- decomposition of adsorbed Al(N(CH$_3$)$_2$)3F to adsorbed Al(N(CH$_3$)$_2$)2F and adsorbed N(CH$_3$)$_2$ on RuAl(100) with Al termination: RPBE//rev-vdW-DF2 (remark: this method puts whole depositions too far uphill) reaction energy with each species adsorbed separately -0.66 eV
- (2×1) Si(100) with H on every dimer atom, one each, etch step (*Si)SiF3 + F(g) → *Si• + SiF4(g) (F• breaking the last Si-Si back bond; once the site has reacted with 2 HF), cell area 1.18 nm²: r²SCAN+rVV10 (remark: not checked against measurements; its electronic state is in doubt) ΔE$_{rxn}$ (separated reactants → adsorbed products, before desorption) -4.52 eV, energy of the desorbed gaseous product relative to its adsorbed state 0.30 eV
- MoOI(ads) → MoI(ads) + O(ads) on the Mo(111) surface: r²SCAN+rVV10//rev-vdW-DF2 (remark: this method puts whole depositions too far uphill) reaction energy with each species adsorbed separately 0.25 eV
- clean C54-TiSi$_2$(001), reaction C3H9Si* + H2 → C3H10Si + H* at a full inhibitor layer of (dimethylamino)trimethylsilane (bound by SiMe3(NMe2) → SiC3H9* + C2H6N*; 1.3 per nm²), supercell area of 1.57 nm²: r²SCAN+rVV10 (remark: this method missed its lab check on layers' densities and losses; the slab has a lower form) energy of the separated products relative to the separated reactants 0.49 eV
- CH$_3$NHC(ads) → CH$_3$NC(ads) + H(ads) on the Ni(111) surface: optB88-vdW//rev-vdW-DF2 (remark: not checked against measurements) reaction energy with each species adsorbed separately 0.06 eV
- reaction Sc(acac)* → Sc(CH3C(O)CHC(CH2)O)* + H* on Al/Sc-terminated Al3Sc(111), acac: acetylacetonate: r²SCAN+rVV10//rev-vdW-DF2 (remark: this method puts whole depositions too far uphill) reaction energy with each species adsorbed separately -0.03 eV
- CH$_3$OH(ads) → CH$_3$O(ads) + H(ads) on the Ru(10$\bar{1}$5) surface: RPBE//rev-vdW-DF2 (remark: not checked against measurements) reaction energy with each species adsorbed separately -0.75 eV
- SiN:H (amorphous, H content 20 at.%, model Si$_{44}$N$_{62}$H$_{26}$), reaction Si-N + HBr → Si-Br + H-N of one molecule with one Si-N bond, min. found across such bonds: rev-vdW-DF2 on r²SCAN+rVV10 geometries (remark: the same calculation in r2SCAN+rVV10 missed its lab check on reaction energies; the glass is a bond-switching model; includes a lasting rearrangement of the glass) reaction energy ΔE referenced to the isolated molecule and the bare glass, negative if favorable -1.03 eV
- clean W(110), reaction Si(nPr)(OMe)3 → C6H15O3Si* + H* (by C-H scission; Si(nPr)(OMe)3 = trimethoxy(propyl)silane), supercell area of 1.13 nm²: optB88-vdW//r²SCAN+rVV10 (remark: not checked against measurements; other bonds change too) reaction energy from the separated reactants to the adsorbed products, with the surface annealed -2.77 eV
- SiCl$_2$F$_2$* dissociation to SiCl$_2$F* + F* on Si-terminated RhSi(011), a MnP-type structure indexed with b < a < c: rev-vdW-DF2 (remark: not checked against measurements) reaction energy with each species adsorbed separately -1.10 eV
- bare Cu(111), reaction RuO4 → RuO4* (between the inhibitors) at a full inhibitor layer of trichloro(propyl)silane (bound by Si(nPr)Cl3 → SiC3H7Cl2* + Cl*; 2.0 per nm²), 1.48 nm² cell: r²SCAN+rVV10 (remark: not checked against measurements; the inhibitors move aside, over an unknown barrier) reaction energy from the separated reactants to the adsorbed products -3.85 eV
- CCN_ads → C2_ads + N_ads on silicon-terminated tetragonal MoSi$_2$(112): r²SCAN+rVV10//rev-vdW-DF2 (remark: not checked against measurements; the surface itself rearranges) reaction energy with each species adsorbed separately 0.45 eV
- methylated a-SiO$_2$ representing SiOCH, with surface densities of 2.8 nm⁻² for Si-CH$_3$ and 1.4 nm⁻² for OH, reaction O-H* + Ru(cymene)(chd) → O-Ru(chd)(cymene·H)* (Ru(cymene)(chd) = (1,3-cyclohexadiene)(p-cymene)ruthenium), supercell area of 1.45 nm²: rev-vdW-DF2//r²SCAN+rVV10 (remark: not checked against measurements; one patch of a glass that a learned potential made; the slab may have a lower form) reaction energy from the separated reactants to the adsorbed products -0.11 eV
- Re(0001) with 1.0 F per nm² on its terrace, etch step *Re + *F → ReF(g) (the Re is an adatom, and takes F from the terrace), 1.05 nm² cell: r²SCAN+rVV10 (remark: not checked against measurements; the open-shell product is less sure) net reaction energy after product desorption 6.16 eV, energy of the desorbed gaseous product relative to its adsorbed state 7.14 eV
- the reaction Rh(CH3)(CO)2* → Rh(CO)2* + CH3* on Rh(111): optB88-vdW//rev-vdW-DF2 (remark: this method puts whole depositions too far uphill) reaction energy with each species adsorbed separately 0.00 eV
- (2×1) Ge(100) with one hydrogen atom chemisorbed on each atom of the surface dimers, etch step (*Ge)GeF3 + HCl(g) → *GeH + GeClF3(g) (HCl breaking the last Ge-Ge back bond; once the site has reacted with 2 HF), in-plane cell area of 1.28 nm²: r²SCAN+rVV10 (remark: not checked against measurements; may include the relief of strain in an etched pit; other bonds change too) energy of the separated products relative to the separated reactants 1.46 eV, ΔE (separated reactants → adsorbed products) 1.03 eV
- Al(CH$_3$)Cl$_2$* → Al(CH$_3$)Cl* + Cl* on Al/Ir-terminated IrAl(110): r²SCAN+rVV10//rev-vdW-DF2 (remark: this method puts whole depositions too far uphill) reaction energy with each species adsorbed separately 0.03 eV
- β-phase Si$_3$N$_4$(0001) covered by 6.0 OH and 6.0 NH per nm², reaction Ru(acac)2(CO)2 → Ru(acac)2(CO)* + CO (Ru(acac)2(CO)2 = bis(acetylacetonato)dicarbonylruthenium), supercell area of 1.50 nm²: rev-vdW-DF2//r²SCAN+rVV10 (remark: not checked against measurements; the slab has a lower form) reaction energy from the separated reactants to the adsorbed products 0.52 eV, energy of the separated products relative to the separated reactants 0.70 eV, energy cost of desorbing the volatile by-product 0.18 eV
- a-Al$_2$O$_3$ slab with 7.2 surface OH per nm², reaction O-H* + HfCp(OMe)3 → O-Hf(C5H5)(OMe)2* + MeOH (HfCp(OMe)3 = (cyclopentadienyl)trimethoxohafnium), supercell area of 1.11 nm²: optB88-vdW//r²SCAN+rVV10 (remark: not checked against measurements; one patch of a glass that a learned potential made; the slab has a lower form) reaction energy from the separated reactants to the adsorbed products -1.97 eV, energy of the separated products relative to the separated reactants -1.49 eV, energy cost of desorbing the volatile by-product 0.48 eV
- elementary step SiH$_4$(ads) + I(ads) → SiH$_3$(ads) + HI(ads) on the Si-terminated (10$\bar{1}$2) surface of NbSi$_2$: RPBE//rev-vdW-DF2 (remark: not checked against measurements) reaction energy with each species adsorbed separately 1.13 eV
- native oxide of tungsten, modeled as amorphous WO$_3$ with 4.1 OH per nm², reaction O-H* + Mo(C6H6)2 → O-Mo(C6H6)(C6H6·H)*, supercell area of 1.46 nm²: optB88-vdW//r²SCAN+rVV10 (remark: not checked against measurements; a structure isn't fully relaxed; one patch of a glass that a learned potential made) reaction energy from the separated reactants to the adsorbed products -1.29 eV
- the reaction CH3N* → CH2N* + H* on Al-terminated Al3Ta(110): optB88-vdW//rev-vdW-DF2 (remark: not checked against measurements) reaction energy with each species adsorbed separately 1.05 eV
- splitting of CCHCH$_2$CCCHCHC* into co-products CCH$_2$CHC* and CCHCHC* on the (111) face of iridium: optB88-vdW//rev-vdW-DF2 (remark: not checked against measurements) reaction energy with each species adsorbed separately 0.13 eV
- wurtzite CoO(0001) with 5.7 bridging OH per nm² (a model of cobalt's native oxide), reaction MoF6 → MoF5* + F*, 1.40 nm² cell: rev-vdW-DF2//r²SCAN+rVV10 (remark: not checked against measurements; a structure isn't fully relaxed; other bonds change too; this method nearly closes the oxide's gap) reaction energy from the separated reactants to the adsorbed products, with the surface annealed -2.57 eV
- amorphous phase of TiO$_2$, reaction Ti-O + NH3 → Ti-NH2 + H-O of one molecule with one Ti-O bond, min. found across such bonds: PBE0-D3(BJ) on r²SCAN+rVV10 geometries (remark: the same calculation in r2SCAN+rVV10 missed its lab check on reaction energies; a learned potential made the glass; the search is unsure in glasses with a metal; the attacked bond doesn't fully break) reaction energy ΔE referenced to the isolated molecule and the bare glass, negative if favorable -0.41 eV
- amorphous SiCN:H dielectric whose H atomic fraction is 39% (represented by Si$_{36}$N$_{22}$C$_{28}$H$_{54}$), reaction Si-CH3 + H2S → Si-SH + CH4 of one molecule with one Si-CH3 bond, min. found across such bonds: rev-vdW-DF2 on r²SCAN+rVV10 geometries (remark: the same calculation in r2SCAN+rVV10 missed its lab check on reaction energies; the glass is a bond-switching model) ΔE$_{rxn}$ (vs. free molecule + empty glass, by-product removed to the gas phase, negative = favourable) -1.03 eV
- CH$_3$CCH* → CH$_3$CC* + H* on Al/Ni-terminated NiAl(110): r²SCAN+rVV10//rev-vdW-DF2 (remark: not checked against measurements) reaction energy with each species adsorbed separately 0.33 eV
- CH$_3$NH$_2$* → CH$_2$NH$_2$* + H* on Hf/N-terminated HfN(100): rev-vdW-DF2 (remark: not checked against measurements; the program warned about an electronic state) reaction energy with each species adsorbed separately -0.07 eV
- the reaction Ta(HBr)NBr4* → TaNBr4* + HBr* on N-terminated ε-TaN(10-11): r²SCAN+rVV10//rev-vdW-DF2 (remark: this method puts whole depositions too far uphill) reaction energy with each species adsorbed separately -2.16 eV
- CHCHCHCHCHO(ads) → CHCHCHCHCO(ads) + H(ads) on the Co(0001) surface: rev-vdW-DF2 (remark: not checked against measurements) reaction energy with each species adsorbed separately -0.20 eV
- Langmuir–Hinshelwood step H* + Ti(N(CH$_3$)$_2$)(NH$_2$)* → HN(CH$_3$)$_2$* + Ti(NH$_2$)* on TiN(100) (N/Ti-terminated): rev-vdW-DF2 (remark: this method puts whole depositions too far uphill) reaction energy with each species adsorbed separately 1.10 eV
- amorphous Hf2Si2O5N2, reaction Si-N + HF → Si-F + H-N of one molecule with one Si-N bond, at one 1.69 Å bond picked for a low transition state, with the attacked Si bonded to 3 O and 1 N, and the leaving N to 1 Si and 3 Hf at angles of 95°, 97° and 138° to the bond: r²SCAN on r²SCAN+rVV10 geometries (remark: the same calculation in r2SCAN+rVV10 missed its lab check on reaction energies; a learned potential made the glass; other bonds change too; the search is unsure in glasses with a metal; the molecule falls apart with no barrier; the attacked bond doesn't fully break) reaction energy ΔE referenced to the isolated molecule and the bare glass, negative if favorable -0.90 eV